{"compound": "TiSn₂NbS₈", "space_group": "P3m1", "method": "optB88-vdW", "electronic DOS in a window of about ±0.4 eV centered on the Fermi energy [states/eV per atom]": 0.303}
{"compound": "KNiSO₄", "space_group": "C2/m", "method": "r2SCAN", "total magnetic moment per atom [μB per atom]": 0.00}